DFT results

1. LiKO (space group I4/mmm, no. 139): GGA-PBEsol computed lowest direct bandgap 1.597 eV